{"formula": "Ge₃Si₃N₈", "sg": "Pm", "case": "+2.4% biaxial strain parallel to (100)", "xc": "PBE+D3", "orientationally averaged effective hole mass (harmonic average) [m0]": 1.178}
{"formula": "Ge2SnSiO8", "sg": "Pm", "case": "+1% biaxial strain in the (001) plane", "xc": "PBEsol", "orientationally averaged effective hole mass (harmonic average) [m0]": 1.356, "E_strain [meV/atom]": 2.077, "mean in-plane normal stress in the tension-positive convention [GPa]": 3.603}
{"formula": "AgH₄GaO₄", "sg": "P2/m", "xc": "PBE+D3(BJ)", "orientationally averaged effective hole mass (harmonic average) [m0]": 2.529}
{"formula": "CsKSnCl₆", "sg": "F4̄3m", "case": "[001] axis strained uniaxially by -2.4%", "xc": "WC", "remark": "doubtful", "orientationally averaged effective hole mass (harmonic average) [m0]": 1.818}